Simulation summary

1. bimolecular gas-phase exchange GaF$_3$ + SnCl$_4$ → GaClF$_2$ + SnCl$_3$F: r2SCAN-D4 on a saddle from the learned potential OrbMol-v2 (remark: not checked against measurements; DFT didn't confirm this saddle) TS electronic energy relative to the isolated reactants (singlet surface, step 2 of 2) -84.5 kJ/mol
2. gas-phase oxidative addition Ru(tmm)(CO)2 + Cl2 → Ru(tmm)Cl2(CO)2, tmm: trimethylenemethane: ωB97M-V on a saddle from the learned potential OrbMol-v2 (remark: not checked against measurements; DFT didn't confirm this saddle) E$_{el}$(TS) − ΣE_el(isolated reactants) for the singlet path 16.7 kJ/mol
3. bimolecular gas-phase exchange PtF$_6$ + In(CH$_3$)$_3$ → Pt(CH$_3$)F$_5$ + In(CH$_3$)$_2$F: r2SCAN-D4 on a saddle from the learned potential OrbMol-v2 (remark: not checked against measurements; DFT didn't confirm this saddle; strong spin-orbit coupling is left out) transition-state electronic energy relative to the separated reactants, triplet path, step 1 of 2 -277.5 kJ/mol